Computed values

We ran r²SCAN+rVV10 on Ga2 In1 S1 Se2 (space group No. 8) and found that its maximum eigenvalue of the hole effective-mass tensor is 2.10 m_e, its splitting between the top two valence bands at the VBM is 1.29 eV, its minimum energy separation to the next conduction band for states near the CBM is 0.66 eV, its minimum splitting between the top two valence bands near the VBM is 1.19 eV and its average in-plane m_e* is 0.16 m_e. We ran r²SCAN+rVV10 on Ag1 I1 (space group No. 216) and found that its maximum eigenvalue of the hole effective-mass tensor is 0.81 m_e, its splitting between the top two valence bands at the VBM is 0.00 eV, its minimum energy separation to the next conduction band for states near the CBM is 4.35 eV and its minimum splitting between the top two valence bands near the VBM is 0.00 eV. We ran DFT (r2SCAN) on rocksaline MgWN2 and found that its maximum eigenvalue of the hole effective-mass tensor is 1.00 m_e, its splitting between the top two valence bands at the VBM is 1.32 eV, its minimum energy separation to the next conduction band for states near the CBM is 0.00 eV and its minimum splitting between the top two valence bands near the VBM is 0.77 eV. When Se1 Si1 Te1 (space group No. 24) is calculated with r²SCAN+rVV10, the maximum eigenvalue of the hole effective-mass tensor is 1.82 m_e, the splitting between the top two valence bands at the VBM is 1.26 eV, the minimum energy separation to the next conduction band for states near the CBM is 0.48 eV and the minimum splitting between the top two valence bands near the VBM is 0.84 eV. When Ca3GeSe4 (space group R3m) is calculated with r²SCAN+rVV10, the maximum eigenvalue of the hole effective-mass tensor is 0.27 m_e, the splitting between the top two valence bands at the VBM is 2.13 eV, the minimum energy separation to the next conduction band for states near the CBM is 0.42 eV, the minimum splitting between the top two valence bands near the VBM is 2.00 eV, the energy separation between the CBM and the opposite-spin conduction band edge is 0.00 eV and the abs(E_v↑ − E_v↓) is 0.00 eV. We ran r²SCAN+rVV10 on In3PS2 (space group P3m1) and found that its maximum eigenvalue of the hole effective-mass tensor is 1.67 m_e, its splitting between the top two valence bands at the VBM is 0.14 eV, its minimum energy separation to the next conduction band for states near the CBM is 1.29 eV, its minimum splitting between the top two valence bands near the VBM is 0.04 eV and its average effective mass of the heavier carrier is 0.33 m_e. We ran DFT (r2SCAN) on As1 P2 Rb2 (space group No. 69) and found that its maximum eigenvalue of the hole effective-mass tensor is 1.667 m_e, its splitting between the top two valence bands at the VBM is 1.07 eV and its electron Fermi surface complexity factor is 2.0. We ran DFT (r2SCAN) on BaMnAsF (space group P4/nmm) (remark: or more) and found that its maximum eigenvalue of the hole effective-mass tensor is 50 m_e. We ran DFT (r2SCAN) on Ba1 Mg1 S4 Sn1 (space group No. 82) and found that its maximum eigenvalue of the hole effective-mass tensor is 2.49 m_e, its splitting between the top two valence bands at the VBM is 0.28 eV, its smallest direct gap between the first and second conduction bands near the band edge is 1.12 eV and its minimum splitting between the top two valence bands near the VBM is 0.19 eV. When I2 Na4 O1 (space group No. 139) is calculated with r²SCAN+rVV10, the maximum eigenvalue of the hole effective-mass tensor is 20.84 m_e, the splitting between the top two valence bands at the VBM is 0.00 eV, the minimum energy separation to the next conduction band for states near the CBM is 1.40 eV and the minimum splitting between the top two valence bands near the VBM is 0.00 eV. We ran a calculation of effective masses (r²SCAN on HSE06's structure, without spin-orbit coupling) on RaAc2Sn2GeO10 (space group P4/mmm) (remark: or more) and found that its maximum eigenvalue of the hole effective-mass tensor is 50 m_e. When Ac2 O4 Zn1 (space group No. 139) is calculated with a calculation of effective masses (r²SCAN on HSE06's structure, without spin-orbit coupling) (remark: or more), the maximum eigenvalue of the hole effective-mass tensor is 50 m_e. When Ge1 Hg2 S2 Se2 (space group No. 5) is calculated with DFT (r2SCAN), the maximum eigenvalue of the hole effective-mass tensor is 4.95 m_e, the m*_DOS,h is 1.46 m_e, the splitting between the top two valence bands at the VBM is 0.22 eV and the minimum splitting between the top two valence bands near the VBM is 0.14 eV. When Bi1 O6 Sr2 V1 (space group No. 36) is calculated with DFT (r2SCAN), the maximum eigenvalue of the hole effective-mass tensor is 32.83 m_e, the splitting between the top two valence bands at the VBM is 0.58 eV, the minimum energy separation to the next conduction band for states near the CBM is 0.00 eV, the minimum splitting between the top two valence bands near the VBM is 0.49 eV, the energy separation between the CBM and the opposite-spin conduction band edge is 0.00 eV and the abs(E_v↑ − E_v↓) is 0.00 eV. We ran DFT (r2SCAN) on rutile SnO2 (space group No. 136) and found that its maximum eigenvalue of the hole effective-mass tensor is 1.95 m_e, its splitting between the top two valence bands at the VBM is 0.77 eV, its minimum energy separation to the next conduction band for states near the CBM is 4.90 eV and its minimum splitting between the top two valence bands near the VBM is 0.63 eV. When α-SnO is calculated with DFT (r2SCAN), the maximum eigenvalue of the hole effective-mass tensor is 2.28 m_e, the splitting between the top two valence bands at the VBM is 3.00 eV, the minimum energy separation to the next conduction band for states near the CBM is 0.00 eV, the minimum splitting between the top two valence bands near the VBM is 3.00 eV and the average in-plane electron effective mass (r2SCAN) is 0.22 m_e. We ran r²SCAN+rVV10 on H1 I2 La1 (space group No. 160) and found that its maximum eigenvalue of the hole effective-mass tensor is 2.14 m_e, its splitting between the top two valence bands at the VBM is 0.40 eV, its minimum energy separation to the next conduction band for states near the CBM is 0.33 eV, its minimum splitting between the top two valence bands near the VBM is 0.30 eV, its energy separation between the CBM and the opposite-spin conduction band edge is 0.00 eV and its abs(E_v↑ − E_v↓) is 0.00 eV. When Br1 In1 Sb2 Se4 (space group No. 156) is calculated with r²SCAN+rVV10, the maximum eigenvalue of the hole effective-mass tensor is 0.72 m_e, the splitting between the top two valence bands at the VBM is 0.86 eV, the minimum energy separation to the next conduction band for states near the CBM is 0.72 eV, the minimum splitting between the top two valence bands near the VBM is 0.40 eV and the average in-plane hole effective mass is 0.45 m_e. When In1 Pt2 Sb1 Zr2 (space group No. 115) is calculated with DFT (r2SCAN), the maximum eigenvalue of the hole effective-mass tensor is 1.00 m_e, the m*_DOS,h is 0.51 m_e, the splitting between the top two valence bands at the VBM is 1.07 eV, the minimum splitting between the top two valence bands near the VBM is 0.97 eV, the contrast in directionality between electrons and holes is 13.9 and the average effective mass of the heavier carrier is 1.03 m_e. When SbSiTe3 (space group R-3) is calculated with DFT (r2SCAN), the maximum eigenvalue of the hole effective-mass tensor is 0.63 m_e, the splitting between the top two valence bands at the VBM is 1.24 eV, the minimum energy separation to the next conduction band for states near the CBM is 0.42 eV, the minimum splitting between the top two valence bands near the VBM is 1.10 eV and the r2SCAN n-type Fermi surface complexity factor N_v*K* is 1.0. When Cs2CaTa2O7 (space group R-3m) is calculated with a calculation of effective masses (r²SCAN on HSE06's structure, without spin-orbit coupling) (remark: or more), the maximum eigenvalue of the hole effective-mass tensor is 50 m_e. When Cr1 Ge1 S4 Tl1 (space group No. 10) is calculated with DFT (r2SCAN), the maximum eigenvalue of the hole effective-mass tensor is 1.93 m_e, the splitting between the top two valence bands at the VBM is 0.46 eV, the minimum energy separation to the next conduction band for states near the CBM is 0.43 eV and the minimum splitting between the top two valence bands near the VBM is 0.28 eV. When H1 Se1 Tl1 (space group No. 36) is calculated with DFT (r2SCAN), the maximum eigenvalue of the hole effective-mass tensor is 2.74 m_e, the splitting between the top two valence bands at the VBM is 0.15 eV, the minimum energy separation to the next conduction band for states near the CBM is 0.09 eV, the minimum splitting between the top two valence bands near the VBM is 0.02 eV, the energy separation between the CBM and the opposite-spin conduction band edge is 0.00 eV and the abs(E_v↑ − E_v↓) is 0.00 eV. We ran r²SCAN+rVV10 on Tl2CaHfS4 (space group C2/c) and found that its maximum eigenvalue of the hole effective-mass tensor is 0.66 m_e, its splitting between the top two valence bands at the VBM is 0.97 eV, its minimum energy separation to the next conduction band for states near the CBM is 0.00 eV and its minimum splitting between the top two valence bands near the VBM is 0.87 eV.